According to r2SCAN with semicore states, an O atom (bonded to 1 In, 1 Ga and 1 Zn at 1.81 to 2.09 Å) in non-crystalline In–Ga–Zn oxide with [In]:[Ga]:[Zn] = 2:1:1 (sample 2, generated by quenching, no defect introduced) (remark: such values missed their lab check; a learned potential made the glass) has a quadrupole coupling C_Q of ¹⁷O of 5.87 MHz.
According to r2SCAN, an O atom (bonded to 1 In and 3 Zn; 2.46 Å from the defect) at an O vacancy holding one H (charge +1; as H on metal; the missing O was bonded to 1 Ga and 2 Zn; nearest metals Ga at 1.7 Å, Zn at 1.8 Å, Zn at 2.4 Å, Zn at 3.3 Å and Zn at 3.4 Å) in amorphous InGaZnO4 of low density (5.53 g/cm³) (remark: such values missed their lab check; a learned potential made the glass) has a quadrupole coupling C_Q of ¹⁷O of -3.33 MHz and a field-gradient asymmetry η of 0.60.
At the HSE06 on r2SCAN geometries level, an O atom (bonded to 3 In and 1 Zn; 3.80 Å from the defect) at interstitial H (charge +1; as a hydroxyl; nearest metals In at 2.3 Å, Zn at 2.5 Å, In at 2.6 Å, In at 2.6 Å and In at 2.9 Å) in non-crystalline In-Zn oxide of metal composition In:Zn = 1:1 (remark: such values missed their lab check; a learned potential made the glass) shows a quadrupole coupling C_Q of ¹⁷O of 2.62 MHz.
According to LAK on r2SCAN geometries, an O atom (bonded to 3 In; 3.96 Å from the defect) at interstitial H (charge -1; as a hydroxyl; nearest metals In at 2.6 Å, Ga at 2.7 Å, In at 2.7 Å, In at 2.7 Å and In at 2.8 Å) in non-crystalline In–Ga–Zn oxide with [In]:[Ga]:[Zn] = 10:1:1 (remark: such values missed their lab check; a learned potential made the glass; it may ionize in a larger cell; metals trap two of the electrons, and in HSE06 such forms are almost never as stable as charge +1) has a quadrupole coupling C_Q of ¹⁷O of 4.15 MHz.